Computed values

AM05 predicts that CsRb2AuC4N4 (Cc) (remark: doubtful: it includes the strain energy of another functional's geometry) has an energy relative to the composition-weighted average of Cs3AuC4N4 and Rb3AuC4N4 in their R3c forms of 1.108 meV per atom.